First-principles data

When Hf replacing Zr complexed with Cl replacing O (Hf_Zr–Cl_O) in monoclinic ZrO2 (charge 0, spin 1/2, on the O site with 3 Zr at a mean 2.09 Å, about C1 symmetry, nucleus: Zr with 7 O at 2.06 to 2.30 Å, 3.3 Å from the atom with the most spin) is calculated with r2SCAN on HSE06 geometries (remark: not checked against measurements), the quadrupole coupling eQVzz/h of ⁹¹Zr is -20.5 MHz.
When Si replacing Hf complexed with C replacing O (Si_Hf–C_O) in HfZrO4 (#7) (polar orthorhombic phase, Hf and Zr in alternate (001) planes, charge +1, spin 1/2, on the O site with 2 Hf and 1 Zr at a mean 2.11 Å, about C1 symmetry, nucleus: Zr with 7 O at 2.09 to 2.26 Å, 3.12 Å from the atom with the most spin) is calculated with DD-PBE0 on HSE06 geometries, the quadrupole coupling eQVzz/h of ⁹¹Zr is -38.9 MHz and the net spin on the atom (in its Voronoi cell) is 0.010 electrons.